First-principles data

At the DFT-r2SCAN level, AgAlS2 (P3m1) shows a theoretical density of 4.50 g/cm³ and a formation energy ΔEcp relative to the most competing phases of 75 meV per atom. When AgAlS2 (chalcopyrite, I-42d) is measured, the density is 3.94 g/cm³. At the r²SCAN+rVV10 level, KRe2ON3 (Pm) (spin-unpolarized) shows a theoretical density of 8.34 g/cm³ and a crystal binding energy relative to isolated atoms of 5.55 eV per atom. At the r²SCAN+U level, FeMoO4(OH) (C2/c) shows a theoretical density of 3.78 g/cm³ and a formation energy ΔEcp relative to the most competing phases of 0 meV per atom. According to DFT-r2SCAN, PbF2 (Fm-3m) has a theoretical density of 7.85 g/cm³ and a crystal binding energy relative to isolated atoms of 4.08 eV per atom. In experiments on PbF2 (Fm-3m), the density is 7.79 g/cm³ (fluorite, single crystal, 300 K, X-ray density). In experiments on PbF2 (phase not stated), the cohesive energy is 3.51 eV per atom (heats of formation). At the DFT-PBE level, Sc2HfCuP3 (P-6m2) shows a theoretical density of 5.94 g/cm³, a formation energy ΔEcp relative to the most competing phases of 43 meV per atom, a crystal binding energy relative to isolated atoms of 5.29 eV per atom and a D(EF) of 0.15 per eV per atom. At the DFT-r2SCAN level, NaBiTi2O6 (I4mm) shows a theoretical density of 5.57 g/cm³ and a crystal binding energy relative to isolated atoms of 5.60 eV per atom. In experiments on Na0.5Bi0.5TiO3 (alloy, rhombohedral perovskite, R3c), the density is 6.01 g/cm³ (ceramic, X-ray density, powder XRD Rietveld). According to r²SCAN+rVV10, IrTeI (P3m1) has a theoretical density of 8.86 g/cm³ and a formation energy ΔEcp relative to the most competing phases of 58 meV per atom. At the DFT-r2SCAN level, Al4CO4 (I-4) shows a theoretical density of 2.91 g/cm³, a formation energy ΔEcp relative to the most competing phases of 73 meV per atom and a crystal binding energy relative to isolated atoms of 6.14 eV per atom. At the r²SCAN+U level, MgFeMoO4 (Imma) shows a theoretical density of 4.98 g/cm³ and a formation energy ΔEcp relative to the most competing phases of 19 meV per atom. According to r²SCAN+rVV10, BiCdO2I (P4mm) has a theoretical density of 7.02 g/cm³ and a crystal binding energy relative to isolated atoms of 3.38 eV per atom. According to DFT-r2SCAN, Sr2AgSi2O7 (P-421m) has a theoretical density of 4.20 g/cm³ and a crystal binding energy relative to isolated atoms of 5.62 eV per atom. According to r²SCAN+D4, SbSBr3Cl6 (R-3m) has a theoretical density of 3.16 g/cm³ and a formation energy ΔEcp relative to the most competing phases of 30 meV per atom.